Computed values

Compound & Space group & Case & Functional & Remark & Isotropic ¹⁸³W hyperfine coupling a [MHz] \\
\hline
HfZrO4 & No. 7 & Mg_Hf-W_Hf pair, polar orthorhombic phase, Hf and Zr in alternate (001) planes, charge -2, spin 1, about C1 symmetry, nucleus: W with 7 O at 2.02 to 2.29 Å, part of the defect and with the most spin & DFT-HSE06 & transition-metal guests' couplings missed their lab check; much of the isotropic part may be the PAW potential's error; the PAW potential made test molecules' isotropic parts too large; the orbital term is left out, and may be large; the isotropic part lacks core polarization; in a test radical the isotropic part was over 25% off the all-electron value & -182 \\
AlN & - & W_Al, charge 0, spin 3/2, about Cs symmetry, nucleus: W with 4 N at 2.00 to 2.18 Å, part of the defect and with the most spin & DD-PBE0 on HSE06 geometries & transition-metal guests' couplings missed their lab check; the ground state is unsure; much of the isotropic part may be the PAW potential's error; the PAW potential made test molecules' isotropic parts too large; the orbital term is left out, and may be large; the isotropic part lacks core polarization & -41.4 \\
monoclinic HfO2 & - & Ca_Hf-W_Hf pair, charge -2, spin 1, about C1 symmetry, nucleus: W with 7 O at 1.97 to 2.21 Å, part of the defect and with the most spin & DD-PBE0 on HSE06 geometries & transition-metal guests' couplings missed their lab check; much of the isotropic part may be the PAW potential's error; the PAW potential made test molecules' isotropic parts too large; the orbital term is left out, and may be large; the isotropic part lacks core polarization & -196 \\
C & No. 227 & W_C, charge -1, spin 1/2, about D2d symmetry, nucleus: W with 12 C at 1.86 to 2.60 Å, part of the defect and with the most spin & PBEsol on HSE06 geometries & transition-metal guests' couplings missed their lab check; much of the isotropic part may be the PAW potential's error; the PAW potential made test molecules' isotropic parts too large; the orbital term is left out, and may be large; the isotropic part lacks core polarization & -47.5 \\